First-principles data

According to RPBE//rev-vdW-DF2, CN-covered Al-terminated γ-TiAl(110) (1.37 nm² surface supercell) (remark: not checked against measurements; the surface itself rearranges; lies above a mixture of thinner and denser layers in rev-vdW-DF2) has an E_f/adsorbate (mean) at 5.8 per nm², gas references CH₄, NH₃ and H₂ of 2.21 eV and an E_f/adsorbate (mean) at 7.3 per nm², gas references CH₄, NH₃ and H₂ of 2.25 eV. According to HSE06 on r2SCAN geometries, the extrinsic Frank partial in InP (F4̄3m, #216) (b = 1/3⟨111⟩, line direction ⟨110⟩, stacking fault on (111), lowest-energy core structure found, dislocation dipole array with core separation 21 Å) (remark: this method missed its lab check; the cell has little or no gap, so it may not be converged) has a highest occupied electronic state of the two cores, referenced to the bulk valence band edge (bulk Eg = 1.36 eV) of 0.94 eV and an energy of the lowest empty state with respect to the top of the bulk valence band, taken over both cores, at a bulk energy gap of 1.36 eV of 1.17 eV. At the r2SCAN level, interstitial Hf (Hfᵢ) in Si (energetically preferred configuration in each charge state) (remark: the spin is unsure) shows a (2+/+) charge transition level above the VBM of 0.09 eV, a pressure derivative of the (+2/+1) level position above the valence-band maximum of -15 meV/GPa and a pressure coefficient of EC − ε(+2/+1) of -3 meV/GPa. Experiment gives Si (Fd-3m) a defect level above the valence band of 0.32 eV (for Hf, double donor, interstitial, activation energy). According to LAK ΔSCF on r2SCAN geometries, an O atom (bonded to 1 Ti at 1.94 Å and 2 Hf at 2.02 to 2.29 Å; 5.2 Å from the defect's centre; 2.0 Å into the monoclinic HfO2(010) from the electrode's outer plane) at an O vacancy (4.3 Å into the monoclinic HfO2(010) from the electrode's outer plane) in a stack of TiN(001)/m-HfO₂(010)/TiN(001) stack with 3.7 extra O atoms per nm² (remark: atoms' shifts narrowly missed their lab check; one small model of the interface; includes a wider rearrangement of the stack; the oxide's binding energies are probably too high) has an O 1s CEBE (zero at EF, scale calibrated to one measured line) of 530.33 eV. At the r2SCAN+rVV10 level, the clean p(2×2)-reconstructed Ge(100) surface with asymmetric (buckled) dimers after uptake of 1.6 Cl atoms/nm² (surface unit cell of 1.28 nm²) (remark: this method missed its lab check on level shifts) shows a HOMO level of the slab's upper half relative to vacuum of -5.51 eV and a conduction band minimum of the slab's upper half relative to vacuum of -5.01 eV. At the RPBE//rev-vdW-DF2 level, the surface reaction Rh(acac)(CO)(ads) → Rh(CO)(ads) + acac(ads) on Rh(211) (acac: acetylacetonate) (remark: this method puts whole depositions too far uphill) shows a surface reaction energy ΔE, each adsorbate in its own cell of -0.19 eV. At the CCSD(T)//ωB97X-D3(BJ) level, the gas-phase dissociative ionization e⁻ + InH3(NH3) → InH3⁺ (as loosely held pieces) + NH3 + 2 e⁻ (remark: not checked against measurements) shows a thermodynamic energy threshold E_thr at 0 K of 10.34 eV. According to PBE0-D3(BJ)//ωB97X-D3(BJ), the SbHCl + Cl channel of gas-phase SbHCl₂ dissociation (remark: not checked against measurements) has an energy required to break the bond at T = 0 K of 3.29 eV. At the transition-state theory on ωB97M-V//PBE0-D3(BJ) level, the gas-phase reaction SiMe2(NMe2)2 + HF → SiMe2F(NMe2) + HNMe2 (remark: not checked against measurements; the barrier from the reactants' complex may be much higher) shows a log10 of the reaction frequency per molecule (s⁻¹) in 100 Pa of co-reactant at 200 °C of 1.0, a log10 of the reaction frequency per molecule (s⁻¹) in 100 Pa of co-reactant at 300 °C of 1.2 and a log10 of the reaction frequency per molecule (s⁻¹) in 100 Pa of co-reactant at 400 °C of 1.3. At the ωB97M-V//ωB97X-D3(BJ) level, the gas-phase dissociation ReO3(OH)⁺ → ReO2(OH) + O⁺ (remark: not checked against measurements) shows a fragmentation energy at 0 K of 7.81 eV. According to r2SCAN, an In atom (neighbours O at 2.08, 2.20, 2.22, 2.25 and 2.46 Å; H at 1.79 Å; nearest metal Zn at 2.87 Å; 1.79 Å from the defect) at interstitial H (charge -1; as H on metal; nearest metals In at 1.8 Å, Zn at 1.9 Å, Ga at 2.7 Å, In at 2.9 Å and In at 3.3 Å) in amorphous oxide with a metal composition of In:Ga:Zn = 3:1:1 (remark: such values missed their lab check, which had only other elements; a learned potential made the glass; usually not the lowest form at this charge) has a quadrupole coupling constant C_Q of ¹¹⁵In of -337 MHz and an EFG asymmetry parameter η of 0.66. According to ωB97M-V//r2SCAN+rVV10, BuOH adsorbed on dried amorphous SiO2, with strained, exposed Si and 1.4 free OH per nm² (coverage 0.69 per nm², intact) (remark: the same calculation in r2SCAN+rVV10 missed its lab check; one small patch, and a learned potential made the glass; the surface is metastable, as it has a lower form) has a binding energy to the surface (negative if bound) of -1.65 eV.